DFT results

HSE06 gives Cd substituting for In in Mg4Pt2InAl in P-6m2 (1 in 4) (remark: doubtful: it includes the strain energy of another functional's geometry) a substitutional energy of 0.66 eV.
HSE06 gives Ge substituting for C in Ni6In2C in P4/mmm (1 in 4) a density of states within about 0.4 eV of the Fermi energy of 0.429 states/eV per atom.